DFT results

cyclo[CH(CH3)CH2CH2CH2CH2]_ads → cyclo[C(CH3)CH2CH2CH2CH2]_ads + H_ads at the iridium (100) surface | r2SCAN+rVV10//rev-vdW-DF2 (remark: not checked against measurements) | reaction energy relative to isolated adsorbed species, without coadsorbate interactions -0.43 eV
the reaction H2* → 2 H* on Mo(321) precovered with 2.7 CH2CHCH2 per nm², 1.11 nm² cell | rev-vdW-DF2 (remark: not checked against measurements) | reaction energy relative to isolated adsorbed species, without coadsorbate interactions -1.24 eV
reaction Al(dmap)Cl2* → AlCl2* + dmap* on Al/Cu-terminated η2-CuAl(001) (axes b < c < a), dmap: 1-dimethylamino-2-propoxide | r2SCAN+rVV10//rev-vdW-DF2 (remark: this method puts whole depositions too far uphill) | reaction energy relative to isolated adsorbed species, without coadsorbate interactions 0.60 eV
CH2OH* → HCHO* + H* on Al/Ru-terminated RuAl(110) | rev-vdW-DF2 (remark: not checked against measurements) | reaction energy relative to isolated adsorbed species, without coadsorbate interactions -0.93 eV
the reaction CCHCH2CCCHCHC* → CCH2CHC* + CCHCHC* on Rh(211) precovered with 5.6 O per nm², 1.07 nm² cell | optB88-vdW//rev-vdW-DF2 (remark: not checked against measurements; the surface itself rearranges; the layer rearranges into a higher form than its reference, and a lower one may exist; the search may have missed a lower arrangement of the layer) | reaction energy relative to isolated adsorbed species, without coadsorbate interactions 0.04 eV
CH2CHC* → CHCHC* + H* on Pt(111) | RPBE//rev-vdW-DF2 (remark: not checked against measurements) | reaction energy relative to isolated adsorbed species, without coadsorbate interactions 0.52 eV
cyclo[C(CCH2)CHCHCHCH]* → cyclo[C(CCH2)CCHCHCH]* + H* on Co/Si-terminated CoSi2(110) | rev-vdW-DF2 (remark: not checked against measurements) | reaction energy relative to isolated adsorbed species, without coadsorbate interactions -0.05 eV
dissociation of adsorbed SiFI₃ into adsorbed SiFI₂ and I on Si/Ti-terminated C54 TiSi₂(131) (a < b < c setting) | RPBE//rev-vdW-DF2 (remark: not checked against measurements; an adsorbate has partly split; close to its periodic image, so may depend on the cell's size) | reaction energy relative to isolated adsorbed species, without coadsorbate interactions -1.43 eV
the reaction Si2H6* → 2 SiH3* on Si-terminated tetragonal MoSi2(112) precovered with 2.4 (CH3)3CN per nm², 1.65 nm² cell | optB88-vdW//rev-vdW-DF2 (remark: not checked against measurements) | reaction energy relative to isolated adsorbed species, without coadsorbate interactions -0.65 eV
dissociation of adsorbed CH3N(CH)CH2CH2N(CH3)CH3 into adsorbed CH3N(CH3)CH2CH2NCH3 and CH on the Al-terminated Ni2Al3(10-11) surface | RPBE//rev-vdW-DF2 (remark: not checked against measurements) | reaction energy relative to isolated adsorbed species, without coadsorbate interactions -1.75 eV
ligand-loss step Ti(cyclo[CCHCHCHCH])(ad) → cyclo[CCHCHCHCH](ad) + Ti(ad) on the N/Ti-terminated (100) facet of TiN | r2SCAN+rVV10//rev-vdW-DF2 (remark: this method puts whole depositions too far uphill) | reaction energy relative to isolated adsorbed species, without coadsorbate interactions 2.75 eV
H atom transfer from adsorbed CH2NH to the Al-terminated NiAl(100) surface, leaving CH2N* | r2SCAN+rVV10//rev-vdW-DF2 (remark: not checked against measurements) | reaction energy relative to isolated adsorbed species, without coadsorbate interactions 0.47 eV
elementary step NiCl2(ads) + H(ads) → NiCl(ads) + HCl(ads) on NiSi(010) (Ni/Si termination, axes b < a < c) | optB88-vdW//rev-vdW-DF2 (remark: this method puts whole depositions too far uphill) | reaction energy relative to isolated adsorbed species, without coadsorbate interactions 1.01 eV
H-covered Si(111) with one adatom bound to each topmost Si, etch step (*Si)GeH2Cl + H(g) → *Si• + GeH3Cl(g) (H• breaking the last Ge-Si back bond, from the Ge side), A_cell = 1.15 nm² | rev-vdW-DF2//r2SCAN+rVV10 (remark: not checked against measurements) | energy of the separated products relative to the separated reactants -0.80 eV | final-state energy relative to the separated reactants (products still adsorbed) -1.07 eV | E_des of the gaseous product 0.27 eV
*HfF2 + *H → *HfF + *HF over Si-terminated HfSi(210) (cell axes b < c < a) | RPBE//rev-vdW-DF2 (remark: this method puts whole depositions too far uphill) | reaction energy relative to isolated adsorbed species, without coadsorbate interactions 1.93 eV
hydroxylated α-Al2O3(0001) slab carrying 15.3 bridging OH groups per square nanometre, reaction O-H* + O-Mg(OH)* → (O)2Mg* + H2O (condensation; following O-H* + MgCp2 → O-Mg(C5H5)* + CpH and then O-Mg(C5H5)* + H2O → O-Mg(OH)* + CpH; the grafted Mg is bonded to one O and two OH of the surface), A_cell = 1.37 nm² | RPBE//r2SCAN+rVV10 (remark: not checked against measurements) | reaction energy ΔE with the products at infinite separation 1.06 eV | E_adsorbed products − E_reactants, before desorption 0.33 eV | energy required to desorb the gaseous product 0.72 eV
ZnF2(110) with one added ZnF2 unit, ligand transfer F* + HCl → Cl* + HF, which hands Cl to the added Zn atom (originally bonded to 5 F), 1.65 nm² slab cell | RPBE//r2SCAN+rVV10 (remark: not checked against measurements; the product has a lower form) | energy of the separated products relative to the most strongly bound state found 0.52 eV
non-crystalline TiSi2O6, reaction Si-O + NH3 → Si-NH2 + H-O of one molecule with one Si-O bond, mean of representative bonds, n = 3 | rev-vdW-DF2 on r2SCAN+rVV10 geometries (remark: the same calculation in r2SCAN+rVV10 missed its lab check on reaction energies; a learned potential made the glass; the search is unsure in glasses with a metal; at some sites the attacked bond doesn't fully break; at some sites it includes a lasting rearrangement of the glass) | Δ_rE relative to the infinitely separated molecule and glass, negative if exoergic 0.70 eV
fluorinated bixbyite Y2O3(111), with 3.1 bridging F per nm², etch step *YF2 + *O + HF(g) + HF(g) → *YF2-F + *O-H + HF(g) (HF splitting its H-F bond over YF2 and O, with a second HF as the proton's relay), 1.94 nm² cell | RPBE//r2SCAN+rVV10 (remark: not checked against measurements) | energy of the separated products relative to the separated reactants -1.13 eV | E(separated products) − E(separated reactants) at the best site found -1.11 eV
Ge(111), with one F on each top Ge atom, etch step H(g) → H (on the site's neighbour Ge), with the surface's Ge-Ge parted (the first reaction of H• near the Ge-Ge back bond of (*Ge)2GeF2; once the site has reacted with 1 F2), 1.25 nm² cell | r2SCAN+rVV10 (remark: not checked against measurements; an adsorbed atom starts beneath the surface) | relative energy of the product (separated reactants = 0) -1.31 eV
α-cristobalite SiO2(101) surface with 4.9 single silanol groups/nm², reaction O-Al(NMe2)2* + H2O → O-Al(NMe2)(OH)* + HNMe2 (co-reactant's ligand exchange; following O-H* + Al(NMe2)3 → O-Al(NMe2)2* + HNMe2; the grafted Al is bonded to one O and one OH of the surface), A_cell = 1.63 nm² | rev-vdW-DF2//r2SCAN+rVV10 (remark: not checked against measurements; other bonds change too) | energy of the separated products relative to the separated reactants -2.15 eV
(100) surface of Si0.5Ge0.5 in the 2×1 reconstruction with one H at each end of every dimer, etch step (*Si)Ge(OH)3 + H2O(g) + H2O(g) → *SiH + Ge(OH)4(g) + H2O(g) (H2O breaking the last Ge-Si back bond, with a second H2O as the proton's relay; once the site has reacted with 2 H2O), Ge center with bond distances of 1.78, 1.79 and 1.80 Å to O and 2.39 Å to Si before reaction, 2.39 Å bond cleaved, 1.22 nm² simulation cell | rev-vdW-DF2//r2SCAN+rVV10 (remark: not checked against measurements; may include the relief of strain in an etched pit; one random arrangement of the alloy) | energy of the separated products relative to the separated reactants 0.23 eV | final-state energy relative to the separated reactants (products still adsorbed) -0.64 eV | energy to remove the two co-adsorbed product molecules to the gas phase 0.87 eV
reaction TaCp(CO)2* → Ta(CO)2* + (Cp)* on N-terminated ε-TaN(10-11) | r2SCAN+rVV10//rev-vdW-DF2 (remark: this method puts whole depositions too far uphill; a pose with a barely broken bond is lower) | reaction energy relative to isolated adsorbed species, without coadsorbate interactions -0.16 eV
non-crystalline GeSe, reaction Ge-Ge + H2 → Ge-H + H-Ge of one molecule with one Ge-Ge bond, mean of representative bonds, n = 3 | PBE0-D3(BJ) on r2SCAN+rVV10 geometries (remark: the same calculation in r2SCAN+rVV10 missed its lab check on reaction energies; a learned potential made the glass; many such bonds gave no path; at some sites it includes a lasting rearrangement of the glass) | Δ_rE relative to the infinitely separated molecule and glass, negative if exoergic 0.57 eV